Calculated properties

With r2SCAN+SOC, we obtain for conduction electrons in C₁₄H₁₀CdN₆S₂ (P-1, triclinic) a Seebeck coefficient (1e+18 cm⁻³ doping, 600 K) of -707 uV/K, a Seebeck coefficient (1e+19 cm⁻³ doping, 600 K) of -509 uV/K, a Seebeck coefficient (1e+20 cm⁻³ doping, 600 K) of -309 uV/K and a Seebeck coefficient (1e+21 cm⁻³ doping, 600 K) of -102 uV/K.
With r2SCAN meta-GGA, we obtain for Ga₃VO₇ (R3m, rhombohedral) a mean Ga on-site force constant of 294 N/m, a mean V on-site force constant of 859 N/m and a mean O on-site force constant of 269 N/m.